Simulation summary

α-Al₂O₃ (R-3c), Ga–O complex (Ga_{Al}–Oᵢ), spin-1/2 center with charge +1 and roughly C1 symmetry by r²SCAN on HSE06 geometries => net spin on all the Al atoms 0.00 electrons, net spin on all the Ga atoms 0.00 electrons, net spin on all the O atoms 1.00 electrons
the reaction NH3* + F* → NH2* + HF* on Al-terminated NiAl(100) by harmonic transition-state theory on r²SCAN+rVV10//rev-vdW-DF2 (remark: the same calculation in rev-vdW-DF2 missed its lab check on barriers; a lower minimum lies just before the saddle; a reactant or product has no intact minimum) => log10 of the forward rate constant in s⁻¹ (200 °C, per site at unit coverages) -7.6, log10 of the forward rate constant in s⁻¹ (300 °C, per site at unit coverages) -4.2, log10 of the forward rate constant in s⁻¹ (400 °C, per site at unit coverages) -1.8